Simulation summary

Compound  Space group  Case  Functional  Result
tetragonal LiNi4O5  #87  -  DFT (r2SCAN)  bulk modulus B 187 GPa
tetragonal Hf5Te4  #87  -  DFT (r2SCAN)  volumetric mass density 10.69 g cm⁻³; E_hull (compound itself excluded from the hull) 27 meV atom⁻¹; cohesive energy of the solid 5.26 eV/atom; N(E_F) 0.58 per eV per atom
orthorhombic Ho6CoTe2  #38  (010) facet  DFT (r2SCAN)  E_vac − E_F 3.03 eV
cubic Mn2Sc2O7  #227  neutral vacancy on the oxygen sublattice, under oxygen-rich conditions  DFT (r2SCAN)  E_form 2.87 eV